DFT results

According to PET-OMAD-S+D3(BJ) (machine-learned potential), ordered Mg0.4Zn0.6O (space group I4/mmm, no. 139) (ε_biax = +1% in the (001) plane) has a strain energy per atom of 1.759 meV atom⁻¹ and a mean in-plane stress σ∥ (positive = tensile) of 2.914 GPa.
At the r²SCAN level, ordered NiSe0.25Te0.75 (space group R3m, no. 160) shows a cell volume per atom of 21.5 Å3/atom.
At the rev-vdW-DF2 level, Mg2Al2S3Te2 (space group P-3m1, no. 164) shows an enthalpy of formation of -1.08 eV/atom.
According to PBE0, LaCuO2 (space group P63/mmc) (-0.5% biaxial strain in the (0001) plane) has a calculated direct gap Eg,dir of 4.771 eV.